Simulation summary

SnSiC2 (P3m1) (ordered, space group P3m1, 38% unlike pairs) was studied in PBEsol+D3 (remark: doubtful: it includes the strain energy of another functional's geometry), where its E_form equals 0.40 eV atom⁻¹.
AlCu (Pm-3m) (started as CsCl type) was studied in PBEsol, where its density of states within about 0.2 eV of the Fermi energy equals 0.322 states/eV per atom and its ⟨v_F⟩ equals 8.945 10⁵ m/s.
KCNSe (Pbcm) was studied in LAK (remark: doubtful), where its harmonic average of the effective mass of holes over crystal directions equals 1.408 m_0.
Li3Au3PAs (P3m1) was studied in r²SCAN+rVV10, where its density of states within about 0.2 eV of the Fermi energy equals 0.097 states/eV per atom.
SnC (Cm) was studied in r²SCAN (remark: doubtful: it includes the strain energy of another functional's geometry), where its E_form equals 0.92 eV atom⁻¹.
Within SevenNet-0 (machine-learned potential), intermetallic NbW (Cmmm) is found to have a Hill shear modulus of 41.03 GPa and a Young's modulus (Voigt–Reuss–Hill average) of 116.6 GPa.
intermetallic SrHf7 (Pmm2) (biaxially strained by +0.75% in the (001) plane) was studied in PBE, where its density of states within about 0.2 eV of the Fermi energy equals 0.883 states/eV per atom, its strain energy equals 1.359 meV/atom and its average in-plane stress (tensile positive) equals 1.200 GPa.
SiSn (Fm-3m) was studied in r²SCAN, where its density of states within about 0.2 eV of the Fermi energy equals 0.501 states/eV per atom and its ⟨v_F⟩ equals 13.10 10⁵ m/s.
alpha-quartz GeO2 (P3221) was studied in MACE-MPA-0 (machine-learned potential), where its energy difference ΔE with respect to the Fd-3m phase equals -104.8 meV/atom.
Within CHGNet 0.3.0 (machine-learned potential), SnSiO4 (Cmmm) (biaxially strained by +1% in the (001) plane) (remark: without LO-TO splitting) is found to have a highest phonon wavenumber at q = 0 (without LO–TO splitting) of 767 cm^-1.
fluorite-type NiSi2 was studied in PBEsol, where its lowest q = 0 optical phonon frequency ν_opt (minus sign if imaginary) equals 310.7 cm^-1.
Within r²SCAN, TiWRuCo (P4mm) is found to have a density of states within about 0.2 eV of the Fermi energy of 0.574 states/eV per atom, a ⟨v_F⟩ of 3.895 10⁵ m/s, a DOS spin polarization near E_F of -20.64 % and a maximum atom-resolved spin moment of 1.498 μB.
Within PBEsol, indium gallium aluminum phosphide (InGaAlP3) (P3m1) is found to have an atomic volume of 21.9 Å3/atom.
tantalum arsenide (TaAs) (I4_1md) was studied in CHGNet 0.3.0 (machine-learned potential), where its atomic volume equals 17.6 Å3/atom.
niobium chromium silicide (NbCr2Si6) (C222) was studied in PBE, where its atomic volume equals 13.0 Å3/atom.
Within MACE-MPA-0 (machine-learned potential), magnesium bismuth titanium oxide (MgBi2TiO6) (R3) is found to have an atomic volume of 13.1 Å3/atom.
GaAlPSb (Pmm2) was studied in PET-OMat-S (machine-learned potential), where its Θ_D (elastic) equals 331.0 K.
gallium scandium nitride (GaScN2) (P-3m1) was studied in PBEsol, where its atomic volume equals 10.3 Å3/atom.
Within PBEsol, tetragonal BaTiO3 (P4mm) (+1.2% biaxial strain in the (110) plane) (remark: doubtful) is found to have a harmonic average of the effective mass of holes over crystal directions of 1.243 m_0.
Within revPBE, beryllium cadmium zinc selenide (BeCd2ZnSe4) (Pm) (biaxially strained by +0.75% in the (100) plane) is found to have an electron band mass of 0.11 m_0.
Within LDA, 1T-TiSe2 (P-3m1) (at 6 GPa) (remark: without LO-TO splitting) is found to have a highest phonon wavenumber at q = 0 (without LO–TO splitting) of 349 cm^-1.
fluorite CaF2 (uniaxial ε_[001] = +3%, ε_⊥ = 0) was studied in PBEsol, where its mean NN distance equals 2.374 angstrom, its shortest bond length from F to its first coordination sphere equals 2.374 angstrom and its largest F–ligand distance in the first coordination shell equals 2.374 angstrom.
Within r²SCAN, Li5NCl2 (R-3m) (+1.5% uniaxial strain parallel to [1-100]) is found to have a lowest q = 0 optical phonon frequency ν_opt (minus sign if imaginary) of 102.3 cm^-1, a ⟨ε_∞⟩ of 3.379 and an isotropically averaged refractive index n(λ → ∞) of 1.838.
Hg2B2O5 (P-1) was studied in PBEsol (remark: doubtful: it relaxed to a cell whose proportions differ from the given one's by over 8%), where its atomic volume equals 14.3 Å3/atom.